DFT (r2SCAN) run on rutile SnO₂ in #136, substitutional F impurity at the O site, charge +1, atom: Sn with 5 O at 2.01 to 2.06 Å and 1 F at 2.21 Å, 2.2 Å from the defect finished: Bader charge of Sn (ground state) = 2.58 e, change in the Bader charge of Sn (from the perfect crystal) = 0.00 e